DFT results

gas-phase dissociative ionization e⁻ + AlH2(NEt2) → AlH2⁺ + NEt2 + 2 e⁻; CCSD(T)//ωB97X-D3(BJ) (remark: not checked against measurements); thermochemical threshold energy at 0 K: 11.18 eV
amorphous HfO$_{2}$ film surface with an areal OH density of 6.7/nm², GeH4 adsorbed, surface cell area 1.19 nm²; ωB97M-V//r2SCAN+rVV10 (remark: not checked against measurements; one patch of a glass that a learned potential made); molecular adsorption energy (negative if bound): -0.46 eV
NbCl$_{4}$(NH$_{3}$)⁺ formation from gas-phase NbCl$_{5}$(NH$_{3}$) (e⁻ + NbCl$_{5}$(NH$_{3}$) → NbCl$_{4}$(NH$_{3}$)⁺ + Cl + 2e⁻); ωB97M-V//ωB97X-D3(BJ) (remark: not checked against measurements); thermochemical threshold energy at 0 K: 10.31 eV
orthorhombic Y$_{3}$Ge$_{5}$, lattice constants a < c < b; r²SCAN; lattice constant a: 5.771 Å; lattice constant b: 17.350 Å; lattice constant c: 13.754 Å
W(CH$_{3}$)Cl$_{5}$* + H* → WCl$_{5}$* + CH$_{4}$* step on the (110) surface of W; r2SCAN+rVV10//rev-vdW-DF2 (remark: the same calculation in rev-vdW-DF2 missed its lab check; the path may rise further; the barrier may be far too high, as the path may not begin at the reactant's lowest pose; only an estimate, as no saddle converged); activation barrier from the separately adsorbed reactants: 0.24 eV
titanium trialuminide in #139, N diffusing interstitially, at the top of the highest barrier on the 3D diffusion pathway, 3 Al and 1 Ti neighboring N; r²SCAN; vibrational energy ħω of N in the fixed host (lower of two modes across the path): 42 meV; vibrational energy ħω of N in the fixed host (higher of two modes across the path): 93 meV
α-Al$_{2}$O$_{3}$ (0001) (hydroxylated, bridging OH: 15.3 nm⁻²), Mo atom (in Cl4Mo; bonded to 4 Cl, and to O of the surface) of the adsorbed product of the step O-H* + MoCl5 → O-MoCl4* + HCl, surface coverage 0.73 nm⁻²; r2SCAN ΔSCF on r2SCAN+rVV10 geometries (remark: not checked against measurements; the product may have lower forms; about the mean of a spin-split line; functionals disagree widely; less sure for a transition metal in a compound); initial-state part of the Mo 3d5/2 shift (relative to Mo bonded to 6 C in gaseous hexacarbonylmolybdenum): 1.87 eV
the gas-phase reaction GaCl3(NCMe) → GaCl3 + MeCN, NCMe: acetonitrile; a collision-limit estimate on PBE0-D3(BJ) (remark: not checked against measurements); log10 of an upper bound on the high-pressure rate constant in s⁻¹ (200 °C): 7.8; log10 of an upper bound on the high-pressure rate constant in s⁻¹ (300 °C): 9.5; log10 of an upper bound on the high-pressure rate constant in s⁻¹ (400 °C): 10.6
Ba⁺ + H dissociation channel of isolated BaH⁺; ωB97M-V//ωB97X-D3(BJ) (remark: not checked against measurements); dissociation energy at 0 K: 2.58 eV
a-GaZnO (Ga:Zn = 1:2), O atom (bonded to 1 Ga and 3 Zn; 2.80 Å from the defect) at an O vacancy holding one H (charge -1; as H on metal; the missing O was bonded to 2 Ga and 1 Zn; nearest metals Zn at 1.6 Å, Ga at 1.8 Å, Zn at 3.0 Å, Ga at 3.2 Å and Zn at 3.3 Å); HSE06 on r2SCAN geometries (remark: such values missed their lab check; a learned potential made the glass; metals trap two of the electrons, and in HSE06 such forms are almost never as stable as charge +1); quadrupole coupling C_Q of ¹⁷O: -2.18 MHz
4H-silicon carbide in #186, pair made of a C self-interstitial and a B atom occupying a C lattice site, 4H polytype, charge 0, spin 1/2, on the quasi-cubic site of C, about Cs symmetry, nucleus: C with 4 Si at 1.85 to 1.89 Å, 2.8 Å from the atom with the most spin, mean of 2 alike; r2SCAN on HSE06 geometries (remark: this charge is never the stable one; in a test radical the isotropic part was over 25% off the all-electron value); isotropic ¹³C hyperfine coupling a: 19.4 MHz; axial ¹³C hyperfine coupling b (A∥ = a + 2b): 1.85 MHz
TS1 for Sn–O cleavage by HF in the SnO$_{2}$ cluster model Sn(OH)$_{3}$-OSn(OH)$_{3}$ in aqueous solution, 2 further explicit waters, etchant at 1 mol/L, a path on which the metal first binds the new group; at this point: Sn-F forms and H transfer; B3LYP-D4/C-PCM; Sn-O distance (bond to the leaving group): 2.082 Å; magnitude of the imaginary frequency: 62 cm-1; Sn-F distance (forming bond): 2.830 Å; angle between the forming bond and the bond to the leaving group: 74 degrees
P in place of an interfacial Al atom in the Al$_{3}$Sc(111)/Ru(0001) coincidence cell, area per solute 0.87 nm², surface cell ratio 3:13, relative rotation 16.1°, residual Ru strain 2.7% / 2.7%; RPBE (remark: the same calculation in r2SCAN missed its lab check; an idealized interface, with no sites tried inside the Ru; the conductor would break within itself first); Rice-Wang change in the work of separation per solute atom (negative if embrittling) (solute on the Al3Sc fracture surface): -0.34 eV
Cl-for-Ti substitution at the (101) twin interface in TiSi$_{2}$ with the C54 structure, 0.80 nm² of boundary area per solute atom, cell axes in order of increasing length a, b, c; r²SCAN (remark: not checked against measurements; a lower, rearranged form isn't counted; the host has moments that may be an artifact); Rice-Wang change in the work of separation per solute atom (negative if embrittling) (solute at its most stable site on either fracture surface): -5.33 eV; change in the work of separation per area (solute at its most stable site on either fracture surface): -1.06 J/m²; free-surface segregation energy from a substitutional site in bulk TiSi2 (negative if bound) (solute at its most stable site on either fracture surface): -5.63 eV
a free-standing (101) film of 8 cation layers cut from polar orthorhombic (Pca21) ZrO2, polar axis c, in-plane lattice relaxed, with areas as cut, bare, faces named by its polarization as cut; r2SCAN+rVV10 (remark: this method missed its lab check; the film left that phase as it relaxed, and what it became depends on the search); change from the bulk in the spacing between cation layers 1 and 2 (counted from the polarization's positive face): -11.3 %; change from the bulk in the spacing between cation layers 2 and 3 (counted from the polarization's positive face): 2.1 %; change from the bulk in the spacing between cation layers 3 and 4 (counted from the polarization's positive face): 7.3 %; change from the bulk in the spacing between cation layers 4 and 5 (counted from the polarization's positive face): -2.6 %; change from the bulk in the spacing between cation layers 5 and 6 (counted from the polarization's positive face): 5.2 %; change from the bulk in the spacing between cation layers 6 and 7 (counted from the polarization's positive face): 10.2 %
platinum in #225, Hf_Pt at the (111) CTB; RPBE on r2SCAN geometries (remark: not checked against measurements); segregation energy (on the site nearest the fault plane, negative if bound): -0.033 eV; segregation energy (on the lowest site near the fault, negative if bound): -0.087 eV
amorphous Si3N4 with 4.3 NH2 and 4.3 NH per nm², reaction N-H* + Ru(PhEt)(Et-chd) → N-Ru(Et-chd)(PhEt·H)* (Ru(PhEt)(Et-chd) = (1-ethyl-1,4-cyclohexadiene)(ethylbenzene)ruthenium) at a full inhibitor layer of acetic acid (bound by AcOH + NH2* → C2H3O2* + NH3; 4.3 per nm²), less one molecule per cell,, 1.16 nm² cell, gas at 10 Pa; transition-state theory on optB88-vdW//r2SCAN+rVV10 (remark: not checked against measurements; a spectator ligand has slipped on or left its metal; an unconfirmed saddle; crowded by its periodic images; its edge-sharing tetrahedra may be unusually reactive; one patch of a glass that a learned potential made; the slab has a lower form; with estimated vibrations); log10 of the rate constant of the reaction from the adsorbed state in s⁻¹ (250 °C): -11.5
the reaction Ir(CH2CCH2)* → Ir* + CH2CCH2* on Ir(211); harmonic transition-state theory on r2SCAN+rVV10//rev-vdW-DF2 (remark: the same calculation in rev-vdW-DF2 missed its lab check on barriers); log10 of the forward rate constant in s⁻¹ (200 °C): 3.1; log10 of the forward rate constant in s⁻¹ (300 °C): 4.8; log10 of the forward rate constant in s⁻¹ (400 °C): 6.1; log10 of the backward rate constant in s⁻¹ (300 °C, per site at unit coverages): 6.4
clean (0001) surface of ruthenium, reaction Ru(tmm)(CO)3 → Ru(tmm)(CO)2* + CO* (Ru(tmm)(CO)3 = tricarbonyl(trimethylenemethane)ruthenium) at a full inhibitor layer of aniline (bound by aniline → C6H6N* + ½ H2; 1.9 per nm²), surface cell area 1.57 nm²; r2SCAN+rVV10; Bader charge of the reacting C atom at the transition state: 0.70 e
Ba1 Hg2 Tl2 in #136, r²SCAN geometry; r2SCAN + Boltzmann transport with a constant relaxation time (remark: this method missed its lab check on Hall coefficients for a constant mean free path; the mean Hall coefficient's sign depends on the scattering that is assumed); ordinary weak-field Hall coefficient at 295 K (negative if electron-like) (field along a): -1.34 ×10⁻¹⁰ m³/C; ordinary weak-field Hall coefficient at 295 K (negative if electron-like) (field along c): 0.656 ×10⁻¹⁰ m³/C; ordinary weak-field Hall coefficient at 295 K (negative if electron-like) (averaged over directions): -0.678 ×10⁻¹⁰ m³/C
cubic diamond (carbon), vacancy, charge state -1, total spin 3/2, approximate point group Td (-43m); PBEsol on HSE06 geometries (remark: such values missed their lab check; not corrected for spin contamination; values under 150 MHz may be the supercell's); zero-field splitting D (spin-spin part only): 0.00 MHz; size of the zero-field splitting E (spin-spin part only): 0.00 MHz
bcc molybdenum, substitutional Zn atom; GGA-PBEsol (remark: this method missed its lab check); change in formation energy at a hydrostatic volume change of -1.5%: -48 meV; change in formation energy at a hydrostatic volume change of +1.5%: 41 meV; change in formation energy at -2% biaxial strain in the (110) plane: -83 meV; change in formation energy at +2% biaxial strain in the (110) plane: 48 meV; change in formation energy at -1% strain under uniaxial stress along [100]: -21 meV; change in formation energy at +1% strain under uniaxial stress along [100]: 8 meV
glassy In$_{2}$O$_{3}$, In atom (neighbours O at 2.13, 2.14, 2.15, 2.17, 2.28 and 2.30 Å; nearest metal In at 3.13 Å), defect-free, melt-quenched sample 1; r²SCAN (remark: not checked against measurements; a learned potential made the glass); initial-state In 1s binding-energy shift (relative to its element's mean in the defect-free film): -0.21 eV
pristine GaAs(001) c(4×4)β, neutral Zn atom on Ga's site, 1.28 nm² supercell; rev-vdW-DF2//r2SCAN+rVV10 (remark: r2SCAN+rVV10 missed its lab check; may include the trapping of the dopant's carrier); segregation energy from the ninth atomic layer to the third atomic layer (negative if favourable): 0.00 eV; segregation energy from the ninth atomic layer to the fifth atomic layer (negative if favourable): 0.08 eV; segregation energy from the ninth atomic layer to the seventh atomic layer (negative if favourable): 0.01 eV